First-principles data

At the r2SCAN+rVV10 level, the reaction Si-C + H2S → Si-SH + H-C of one molecule with one Si-C bond in amorphous silicon oxycarbide with 9% C and no H (modelled as Si42C10O64) (at one 2.05 Å bond picked for a low transition state, with the attacked Si bonded to 2 O and 2 C, and the leaving C to 4 Si at angles of 100°, 101° and 113° to the bond) (remark: this method missed its lab check on reaction energies; the glass is a bond-switching model) shows an energy of the product minus that of the free molecule plus the empty glass of 0.12 eV.